Q: What does HSE12s give for Ti2Nb2WRu3 [P4/mmm]?
A: The calculated bandgap is 0.00 eV.

Q: What does HSE06 give for La6AgAuO12 [C2/m] (biaxially strained by -3% in the (001) plane)?
A: The calculated bandgap is 2.72 eV.

Task: estimate the r2SCAN result for Pb4O2TeSe [Amm2].
Answer: calculated bandgap 0.64 eV

Task: estimate the HSE06 result for Al6PAs5 [R3] (on the lattice of Ga6PAs5).
Answer: calculated bandgap 2.45 eV

Q: What does r2SCAN+D3(BJ) give for GaAlBi2 [P6_3mc]?
A: The calculated bandgap is 0.00 eV.

Task: estimate the TASK result for AlGaTeSSe [Pc].
Answer: calculated bandgap 2.91 eV

Q: What does HSE06 give for PbBi2S4 [R-3m]?
A: The calculated bandgap is 1.36 eV.

Q: What does evGW@r2SCAN give for C6F4S4 [P21/c]?
A: The calculated bandgap is 3.56 eV.

Task: estimate the r2SCAN-L result for AuGeSb [F-43m] (+3% uniaxial strain along [110]).
Answer: calculated bandgap 0.00 eV

Task: estimate the HSE03 result for Ba4Zn6TlInSn8 [I-42m].
Answer: calculated bandgap 0.00 eV

Q: What does LAK give for TaNbCo2Si4 [P-4m2]?
A: The calculated bandgap is 0.00 eV.

Q: What does HSEsol give for NbMoCr3C2 [Cm] (+2% uniaxial strain along [001], other dimensions held)?
A: The calculated bandgap is 0.00 eV.

Q: What does SOGGA11-X give for C12H10P2Te2 [P1] (under 6 GPa)?
A: The calculated bandgap is 2.32 eV.

Task: estimate the HSE06+D3(BJ) result for NbPt2SSe5 [P3m1] (under 2 GPa).
Answer: calculated bandgap 0.00 eV

Q: What does GW (G0W0 from r2SCAN) give for K4CdCl6 [R-3c] (biaxially strained by +3% in the (0001) plane)?
A: The calculated bandgap is 6.82 eV.

In the lab, PbBi2O6 (P-31m) shows an optical gap of 1.92 eV (PbSb2O6 type, diffuse reflectance).
Q: What does HSE06 give for PbBi2O6 [P-31m]?
A: The calculated bandgap is 1.23 eV.